crystal & system & functional & remark & result \\
\hline
amorphous TiO2 with 4.1 OH per nm², functionalized through O-H* + Mo(cht)(CO)3 → O-Mo(CO)3(cht·H)*, cht = cycloheptatriene & reaction Mo(CO)3(cht·H)* + H2 → MoH(CO)3* + cht·H2, 1.46 nm² periodic slab model & HSE06-D3(BJ)//r²SCAN+rVV10 & not checked against measurements; one patch of a glass that a learned potential made & reaction barrier from the adsorbed state 1.05 eV; TS energy relative to separated reactants 0.92 eV; E(adsorbed products) − E(separated reactants) -0.18 eV; reaction energy from the separated reactants to the separated products 0.74 eV; E(separated products) − E(separated reactants), with the surface annealed 0.05 eV; energy cost of desorbing the volatile by-product 0.92 eV \\
bare W(110) & reaction HfI4 → HfI3* + I* at a full inhibitor layer of bis(dimethylamino)dimethylsilane (bound by SiMe2(NMe2)2 → SiC4H12N* + C2H6N*; 1.3 per nm²), 1.48 nm² cell, gas at 10 Pa & transition-state theory on rev-vdW-DF2//r²SCAN+rVV10 & not checked against measurements; from a constrained structure, not a true saddle; the inhibitors move aside, over an unknown barrier; the rate leaves out the wait in a deeper state, so may be far too fast; the top may be a constrained point on the way into the layer; with estimated vibrations & log10(k/s⁻¹) from the adsorbed state at 250 °C 0.4 \\
methylated amorphous SiO2 (a model of SiOCH), with 2.8 Si-CH3 and 1.4 OH per nm² & bis(1-dimethylamino-2-propoxo)nickel adsorbed, 1.45 nm² cell & optB88-vdW//r²SCAN+rVV10 & not checked against measurements; one patch of a glass that a learned potential made; the slab may have a lower form & energy change on adsorption of the intact molecule (negative if bound) -1.56 eV \\
amorphous Si3N4 with 4.3 NH2 and 4.3 NH per nm² & reaction N-H* + Ir(MeCp)(chd) → N-Ir(chd)* + MeCpH (Ir(MeCp)(chd) = (1,3-cyclohexadiene)(methylcyclopentadienyl)iridium), 1.16 nm² cell, gas at 10 Pa & transition-state theory on r²SCAN+rVV10 & this method missed its lab check on sticking probabilities; a higher saddle may lie on the way; includes a surface proton's move; its edge-sharing tetrahedra may be unusually reactive; one patch of a glass that a learned potential made; the slab has a lower form & log10 of the net rate per site in s⁻¹ at 150 °C, ignoring competing reactions -12.7; log10 of the net rate per site in s⁻¹ at 250 °C, ignoring competing reactions -10.8; log10 of the net rate per site in s⁻¹ at 350 °C, ignoring competing reactions -9.4; log10 of the net rate per site in s⁻¹ at 450 °C, ignoring competing reactions -8.4 \\